{"compound": "the reactant complex of the gas-phase insertion TaCl5 + SiHCl → Ta(SiHCl2)Cl4", "system": "singlet", "method": "ωB97X-D3(BJ)", "S − S(separated reactants) at 298 K and 1 bar [J/(mol K)]": -161.0, "Ta–H bond length (additional bond between the reactants) [Å]": 1.92, "Mayer bond order of the extra tantalum–hydrogen bond connecting the two reactant fragments": 0.43, "Hirshfeld fragment charge (first reactant) [e]": 0.05}
{"compound": "pre-reaction complex for the gas-phase abstraction reaction W(CH3)6 + Cl → W(CH2)(CH3)5 + HCl", "system": "spin multiplicity 2", "method": "ωB97X-D3(BJ)", "S − S(separated reactants) at 298 K and 1 bar [J/(mol K)]": -112.9, "W–Cl bond length (additional bond between the reactants) [Å]": 3.76, "Mayer bond order of the extra tungsten–chlorine bond connecting the two reactant fragments": 0.13, "C–Cl bond length (additional bond between the reactants) [Å]": 2.86, "Mayer bond order of the extra carbon–chlorine bond connecting the two reactant fragments": 0.13, "Hirshfeld fragment charge (first reactant) [e]": 0.19}
{"compound": "encounter complex of ScBr3 and (CH3)3CNH2 in the gas-phase protolysis yielding Sc((CH3)3CNH)Br2 and HBr", "system": "S = 0", "method": "ωB97X-D3(BJ)", "S − S(separated reactants) at 298 K and 1 bar [J/(mol K)]": -167.0, "Hirshfeld fragment charge (first reactant) [e]": -0.34}
{"compound": "the product complex of the gas-phase protolysis ScCp2Cl + HI → ScCp2I + HCl", "system": "singlet", "method": "ωB97X-D3(BJ)", "S − S(separated reactants) at 298 K and 1 bar [J/(mol K)]": -150.2, "Hirshfeld fragment charge (first reactant) [e]": 0.15}
{"compound": "the product complex of the gas-phase abstraction VCl4 + CH3 → VCl3 + CH3Cl", "system": "triplet", "method": "ωB97X-D3(BJ)", "S − S(separated reactants) at 298 K and 1 bar [J/(mol K)]": -117.9, "Hirshfeld fragment charge (first reactant) [e]": -0.19, "net spin population on the first reactant fragment": 1.99}
{"compound": "intermediate in the gas-phase exchange of ligands between W(CH3)F5 and Al(CH3)3 to give W(CH3)2F4 and Al(CH3)2F", "system": "total spin 0, having both the existing and the new bonds", "method": "ωB97X-D3(BJ)", "S − S(separated reactants) at 298 K and 1 bar [J/(mol K)]": -201.9, "Hirshfeld fragment charge (first reactant) [e]": -0.16}
{"compound": "intermediate in the gas-phase exchange of ligands between RhF6 and SiH2I2 to give RhF5I and SiH2FI", "system": "quartet, whose only reacting bonds are the old Rh-F and the new Si-F", "method": "ωB97X-D3(BJ)", "S − S(separated reactants) at 298 K and 1 bar [J/(mol K)]": -126.8, "F–I bond length for the shorter additional bond between the two reactants [Å]": 2.44, "F-I Mayer bond index for the shorter of the additional bonds between the reactant fragments": 0.28, "d(F–I) of the longer extra bond linking the two reactants [Å]": 2.45, "Mayer bond order of the longer additional F-I bond between the two reactants": 0.27, "Hirshfeld fragment charge (first reactant) [e]": -0.68}
{"compound": "entrance-channel complex of the gas-phase InCl3 + BBr3 → InBrCl2 + BBr2Cl exchange reaction", "system": "S = 0", "method": "ωB97X-D3(BJ)", "S − S(separated reactants) at 298 K and 1 bar [J/(mol K)]": -147.2, "Hirshfeld fragment charge (first reactant) [e]": -0.27}
{"compound": "reactant complex of the gas-phase abstraction Co(acac)2 + CH3 → Co(CH3C(O)CHC(CH2)O)(acac) + CH4", "system": "quintet; acac: acetylacetonate", "method": "ωB97X-D3(BJ)", "S − S(separated reactants) at 298 K and 1 bar [J/(mol K)]": -82.1, "Hirshfeld fragment charge (first reactant) [e]": 0.00, "net spin population on the first reactant fragment": 3.04}
{"compound": "WO(CH3)Cl3···In(CH3)2Cl product complex formed by gas-phase ligand exchange between WOCl4 and In(CH3)3", "system": "S = 0", "method": "ωB97X-D3(BJ)", "S − S(separated reactants) at 298 K and 1 bar [J/(mol K)]": -177.4, "Cl–In bond length (additional bond between the reactants) [Å]": 2.60, "Mayer bond order of the extra chlorine–indium bond connecting the two reactant fragments": 0.40, "Hirshfeld fragment charge (first reactant) [e]": -0.15}
{"compound": "WO(CH3)F3···In(CH3)2F product complex formed by gas-phase ligand exchange between WOF4 and In(CH3)3", "system": "S = 0", "method": "ωB97X-D3(BJ) (ωB97X-V for some structures)", "S − S(separated reactants) at 298 K and 1 bar [J/(mol K)]": -175.3}
{"compound": "prereactive complex in the gas-phase abstraction reaction of IrCl(CO)3 with SiH3 forming Ir(CO)3 and SiH3Cl", "system": "spin multiplicity 2", "method": "ωB97X-D3(BJ)", "S − S(separated reactants) at 298 K and 1 bar [J/(mol K)]": -152.9, "Ir–Si bond length (additional bond between the reactants) [Å]": 2.40, "Mayer bond order of the extra iridium–silicon bond connecting the two reactant fragments": 0.76, "Hirshfeld fragment charge (first reactant) [e]": 0.04, "net spin population on the first reactant fragment": 0.83}
{"compound": "encounter complex of RhH(PF3)3 and N2H4 en route to the oxidative-addition product RhH(NH2)2(PF3)3 in the gas phase", "system": "S = 0", "method": "ωB97X-D3(BJ)", "S − S(separated reactants) at 298 K and 1 bar [J/(mol K)]": -166.1, "Hirshfeld fragment charge (first reactant) [e]": -0.19}
{"compound": "reactant complex of the gas-phase protolysis Cu(iPr-amd) + H2O2 → Cu(OOH) + HiPr-amd", "system": "singlet; HiPr-amd: N,N'-diisopropylacetamidine, iPr-amd: N,N'-diisopropylacetamidinate", "method": "ωB97X-D3(BJ)", "S − S(separated reactants) at 298 K and 1 bar [J/(mol K)]": -172.6, "Hirshfeld fragment charge (first reactant) [e]": 0.03}
{"compound": "an intermediate of the gas-phase protolysis Ir(hfac)(CO)2 + HI → IrI(CO)2 + Hhfac", "system": "singlet, whose only reacting bonds are the old Ir-O and the new Ir-I; Hhfac: hexafluoroacetylacetone (enol), hfac: hexafluoroacetylacetonate", "method": "ωB97X-D3(BJ)", "S − S(separated reactants) at 298 K and 1 bar [J/(mol K)]": -150.1, "Ir–H bond length (additional bond between the reactants) [Å]": 1.56, "Mayer bond order of the extra iridium–hydrogen bond connecting the two reactant fragments": 0.87, "C–I bond length (additional bond between the reactants) [Å]": 4.54, "Mayer bond order of the extra carbon–iodine bond connecting the two reactant fragments": 0.13, "Hirshfeld fragment charge (first reactant) [e]": 0.21}
{"compound": "the product complex of the gas-phase ligand exchange MoH(O)2I + SiH4 → MoH2(O)2 + SiH3I", "system": "singlet", "method": "ωB97X-D3(BJ)", "S − S(separated reactants) at 298 K and 1 bar [J/(mol K)]": -136.5, "Hirshfeld fragment charge (first reactant) [e]": -0.05}
{"compound": "the reactant complex of the gas-phase oxidative addition MoCp2 + GeH4 → MoH(GeH3)Cp2", "system": "triplet", "method": "ωB97X-D3(BJ)", "S − S(separated reactants) at 298 K and 1 bar [J/(mol K)]": -93.7, "Hirshfeld fragment charge (first reactant) [e]": 0.00, "net spin population on the first reactant fragment": 1.98}
{"compound": "intermediate of the gas-phase ligand exchange ScCp2Cl + AlCl3 → ScCpCl2 + AlCpCl2", "system": "total spin 0, having both the existing and the new bonds", "method": "ωB97X-D3(BJ)", "S − S(separated reactants) at 298 K and 1 bar [J/(mol K)]": -180.6, "Hirshfeld fragment charge (first reactant) [e]": 0.15}
{"compound": "intermediate in the gas-phase exchange of ligands between IrHF5 and BH3 to give IrH2F4 and BH2F", "system": "quartet, whose only reacting bonds are the old B-H and the new B-F", "method": "ωB97X-D3(BJ)", "S − S(separated reactants) at 298 K and 1 bar [J/(mol K)]": -110.9, "Hirshfeld fragment charge (first reactant) [e]": -0.22, "net spin population on the first reactant fragment": 2.09}
{"compound": "encounter complex of SnCl4 and (CH3)2NNH2 in the gas-phase protolysis yielding Sn(CH3N(CH3)NH)Cl3 and HCl", "system": "S = 0", "method": "ωB97X-D3(BJ)", "S − S(separated reactants) at 298 K and 1 bar [J/(mol K)]": -180.1, "Hirshfeld fragment charge (first reactant) [e]": -0.24}
{"compound": "entrance-channel complex of the gas-phase Ta(C2H5)F4 + Zn(C2H5)2 → Ta(C2H5)2F3 + Zn(C2H5)F exchange reaction", "system": "S = 0", "method": "ωB97X-D3(BJ)", "S − S(separated reactants) at 298 K and 1 bar [J/(mol K)]": -181.0, "Hirshfeld fragment charge (first reactant) [e]": -0.10}
{"compound": "the product complex of the gas-phase ligand exchange WHCl5 + AlH3 → WH2Cl4 + AlH2Cl", "system": "singlet", "method": "ωB97X-D3(BJ)", "S − S(separated reactants) at 298 K and 1 bar [J/(mol K)]": -155.4, "Cl–Al bond length (additional bond between the reactants) [Å]": 2.29, "Mayer bond order of the extra chlorine–aluminum bond connecting the two reactant fragments": 0.63, "hydrogen–hydrogen distance for the additional bond joining the two reactants [Å]": 1.37, "Mayer bond order (MBO) of the additional H···H interaction between the reactants": 0.12, "Hirshfeld fragment charge (first reactant) [e]": -0.01}
{"compound": "TaF4I···HI precursor complex on the gas-phase protolysis pathway to TaF3I2 + HF", "system": "S = 0", "method": "ωB97X-D3(BJ)", "S − S(separated reactants) at 298 K and 1 bar [J/(mol K)]": -130.9, "Hirshfeld fragment charge (first reactant) [e]": -0.26}
{"compound": "intermediate of the gas-phase ligand exchange Mo(CH2CHCH2)Cp(CO)2 + AlH(CH3)2 → MoHCp(CO)2 + Al(CH2CHCH2)(CH3)2", "system": "total spin 0, having both the existing and the new bonds", "method": "ωB97X-D3(BJ)", "S − S(separated reactants) at 298 K and 1 bar [J/(mol K)]": -182.6, "Mo–Al bond length (additional bond between the reactants) [Å]": 3.27, "Mayer bond order of the extra molybdenum–aluminum bond connecting the two reactant fragments": 0.17, "Hirshfeld fragment charge (first reactant) [e]": 0.15}